{"compound": "the reaction CH3OH* → CH3O* + H* on Ru(10-15) precovered with 8.9 CO per nm²", "system": "1.35 nm² cell", "method": "r²SCAN+rVV10//rev-vdW-DF2", "remark": "the same calculation in rev-vdW-DF2 missed its lab check on clean surfaces' barriers; the layer rearranges into a higher form than its reference, and a lower one may exist; the search may have missed a lower arrangement of the layer; any barrier to entering the layer is left out", "energy of the transition state relative to the gas-phase reactant [eV]": -0.49}